Simulation summary

According to DFT-r2SCAN, an O atom (bonded to 3 In and 1 Zn; 4.00 Å from the defect) at two interstitial H from a split H2 (charge 0; as one H on metal and a hydroxyl; the metals nearest to either H are Zn at 1.7 Å, In at 2.1 Å, In at 2.6 Å, In at 2.8 Å and In at 2.9 Å) in amorphous indium-zinc oxide (2:1 In:Zn) (remark: not checked against measurements; a learned potential made the glass; with the core hole its sign may differ) has an initial-state chemical shift of the O 1s binding energy from its mean in the defect-free film of 0.81 eV and a change in the atom's initial-state O 1s binding energy on introducing the defect of 0.02 eV.
According to DFT-HSE06, the Ca–H complex (Ca_Ga–H_i) in monoclinic Ga2O3 (charge +1, spin 1/2, on the Ga site with 6 O at a mean 2.00 Å, about C1 symmetry, nucleus: Ga with 4 O at 1.80 to 1.90 Å, 1.9 Å from the atom with the most spin) has an e²qQ/h for ⁶⁹Ga of 35.4 MHz, an EFG asymmetry parameter η of 0.38, a Voronoi atomic spin population ρ of -0.005 electrons, a s contribution to the site's PAW-sphere spin magnetisation of -0.004 electrons, a spin-up minus spin-down p occupation in the atom's PAW sphere of -0.009 electrons and an atomic d spin population ρd (PAW sphere) of 0.005 electrons.
At the r2SCAN+rVV10//rev-vdW-DF2 level, the reaction Ir(C2H4)(Cp)* → Ir(C2H4)* + (Cp)* on Ir(100) (remark: the same calculation in rev-vdW-DF2 missed its lab check; an adsorbate's ring lies on the surface, and has nearly left its metal) shows an energy barrier for the surface reaction from the adsorbed initial state of 0.65 eV.
According to PBEsol ΔSCF on r2SCAN+rVV10 geometries, a Ga atom (in C2H6Ga; bonded to 2 C, and to C of the surface) of reacted GaMe3 (split into C2H6Ga (on C) and CH3 (on Si)) on 4H-SiC slab with a bare (11-20) face (areal coverage of 0.93 per square nanometer) (remark: its lab check passed, but had no case like this; its calibration, in a metal, may not carry over; other products may be lower) has a Ga 2p3/2 binding energy (referenced to the vacuum level of the adsorbate-free surface, calibrated to one measured line) of 1122.49 eV.
According to r2SCAN+rVV10, an orthorhombic (Pca2_1) Hf0.5Zr0.5O2(001) ferroelectric capacitor with Ti-terminated TiN(111) electrodes at zero bias (8 cation planes thick, ordered alloy, rock-salt TiN strained to fit the film, single domain, polarization counted from cubic fluorite, with Si in place of all the outermost cations at its top interface, polarized toward the top interface, planes counted from the interface that the polarization points away from) (remark: not checked against measurements; an interface reacted) has an electronic density of states D(EF) in cation layer 1 of 0.21 per eV per cation, an electronic density of states D(EF) in cation layer 2 of 0.013 per eV per cation, an electronic density of states D(EF) in cation layer 3 of 0.0019 per eV per cation, an electronic density of states D(EF) in cation layer 4 of 0.00027 per eV per cation, an electronic density of states D(EF) in cation layer 5 of 0.00063 per eV per cation and an electronic density of states D(EF) in cation layer 6 of 0.0043 per eV per cation.
At the RPBE on rescaled rev-vdW-DF2 geometries level, P out-diffusion at the Ni-terminated δ-Ni2Si(100) surface (axes b < a < c, 1.9 P atoms/nm², from its most stable site up to 2.15 Å deep to that on the surface) (remark: not checked against measurements; a host atom moved far off its site; the highest saddle may be that of a move along the surface; the saddle leads to a state with a displaced host atom; not the effective barrier, as the route passes a lower minimum that would trap the atom) shows a transition-state energy relative to the initial state, excluding zero-point energy of 0.35 eV.
At the DFT-PBEsol level, the band of the O-H stretch of OH bonded to Hf and Si (one mode per cell) at the reacting site before the step O-H* + O-HfCl3* → (O)2HfCl2* + HCl (earlier: HfCl4 binds at O-H and loses Cl as HCl) on (OH + H)/Si(100)-(2×1) with one pair on every dimer and all pairs oriented alike along the row (1.2 nm² surface cell) shows an average bond length for the stretching mode of 0.984 angstrom.
At the rev-vdW-DF2//r2SCAN+rVV10 level, the reaction In* + CH3OH(g) → In(OCH3)* + H* (on O) at a top In atom (originally bonded to 5 O) on bare (111) facet of bixbyite-structured In2O3 (1.78 nm² supercell) (remark: not checked against measurements; a state may be metastable) shows a ligand-uptake reaction energy of -1.37 eV.
At the optB88-vdW on rev-vdW-DF2 geometries level, an ordered monolayer of the thiol C8H18S (R-SH → RS* + H*, R = octyl, H* on a surface anion) on bare α-Al2O3(1-102) (4.11 molecules per nm², 1 per cell) (remark: not checked against measurements) shows a per-molecule reaction energy ΔEr (from the uncoated surface and gaseous reactant, ΔEr < 0 favorable) of -2.38 eV.
At the PBEsol on HSE06 geometries level, Mg on B's site next to interstitial H in BN [F-43m] (charge +1, spin 1/2, about Cs symmetry, nucleus: Mg with 4 N at 1.83 to 1.86 Å, part of the defect, 1.86 Å from the atom with the most spin) (remark: probably depends on the cell's size; the isotropic part lacks core polarization) shows a ²⁵Mg isotropic hyperfine coupling constant of 3.37 MHz and an anisotropic ²⁵Mg hyperfine coupling constant b (A∥ = a + 2b) of -2.00 MHz.
According to r2SCAN+rVV10//rev-vdW-DF2, the reaction MoH2Cp2* + H* → MoH2(Cp)* + CpH* on Mo(111) (remark: the same calculation in rev-vdW-DF2 missed its lab check; an adsorbate's ring lies on the surface, and has nearly left its metal; the saddle is only one stage's, and another may be higher; the barrier may be far too high, as the path may not begin at the reactant's lowest pose; DFT didn't follow the whole path) has an activation energy Ea (reference: reactants adsorbed separately) of 1.98 eV.
At the PBEsol at r2SCAN's lattice level, the Sc–N complex (Sc_Al–N_i) in AlN (charge 0, Cs symmetry, local vibrational mode: the only one, mainly a stretch of N-N) shows a harm. freq. of 1281 1/cm.
At the PW6B95-D3(BJ)//ωB97X-D3(BJ) level, the gas-phase proton-transfer reaction Ru(OH)2F3 + H2O → Ru(OH)3F2 + HF (remark: the same calculation in ωB97M-V missed its lab check on transition metals' reaction enthalpies) shows an enthalpy change of the reaction at 298 K of -24.6 kJ/mol.
According to r2SCAN on HSE06 geometries, the Sn–vacancy complex (Sn_Ga–V_Ga) in GaAs (charge 0, spin 1, about Cs symmetry, nucleus: Ga with 4 As at 2.44 to 2.47 Å, 2.44 Å from the atom with the most spin) (remark: probably depends on the cell's size; the isotropic part lacks core polarization; in a test radical the isotropic part was over 25% off the all-electron value) has a gallium-69 contact hyperfine constant of -17.4 MHz and a b(⁶⁹Ga) (axial hf term, A∥ = a + 2b) of 1.02 MHz.
At the RPBE level, Ti on the Si site at the (114)[1-10] symmetric tilt grain boundary in C11b MoSi2 (solute coverage of one atom per 0.81 nm²) (remark: not checked against measurements; the fracture surfaces are metastable) shows a ΔW_sep per solute atom (Rice-Wang), solute at the most stable site of either fracture surface, negative for embrittlement of 0.42 eV.
At the DFT-r2SCAN level, the vacancy–H complex (V_Se–H_i) in ZnSe (charge state +1) shows an average Bader charge of 2 Zn atoms 2.0 Å from the defect center of 0.81 e, an average Bader charge of 2 Zn atoms 3.3 Å from the defect center of 0.77 e, an average Bader charge of 4 Se atoms 3.7 Å from the defect center of -0.80 e, an average Bader charge of 2 Se atoms 3.8 Å from the defect center of -0.80 e, an average Bader charge of 2 Se atoms 4.1 Å from the defect center of -0.79 e and an average Bader charge of 4 Se atoms 4.3 Å from the defect center of -0.79 e.